* Ba3O4Zn [R-3c, #167]: DFT-r2SCAN formation energy -2.5 eV atom⁻¹